DFT results

- Ca$_4$GeSe$_5$ in P2$_1$/m: r2SCAN total magnetic moment per atom 0.0 μB/atom